MgY2GeO6 (R-3) by DFT (r2SCAN) → V/N 10.9 Å³ per atom
(001)-oriented rock salt KBr surface, slab thickness = 13.1 Å by DFT (PBEsol) → ionisation energy 6.02 eV; vs observed: KBr (Fm-3m): ionisation energy 8.37 eV (photoelectric threshold)
Ni4ZnAl (C2/m), (100) surface, 3.8 Å film by DFT (PBEsol) → work function Φ 4.44 eV
Sc4Ir3Ag intermetallic (P4/mmm), neutral vacancy on the Ir sublattice (8-fold site), 32-atom supercell, referenced to the pure elements by PET-MAD-S 1.6 (machine-learned potential) → energy of formation 2.31 eV
InGa2As2Sb (Cm), neutral vacancy on the In sublattice, 36-atom supercell, referenced to the pure elements by SevenNet-l3i5 (machine-learned potential) → energy of formation 1.62 eV
C11b Cr2Al by HISS → DOS near E_F (about ±0.4 eV) 0.397 states/eV per atom
Nb8CN3 (P-3m1), neutral C-on-N antisite (site 2 of 2), 48-atom cell by DFT-LDA → DOS near E_F (about ±0.4 eV) 0.428 states/eV per atom
K4AgAu3Zr2S8 (C2) by DFT (r2SCAN) (remark: doubtful: it includes the strain energy of another functional's geometry) → mixing enthalpy with respect to C222 K2Ag2ZrS4 and C222 K2Au2ZrS4 0.132 meV/atom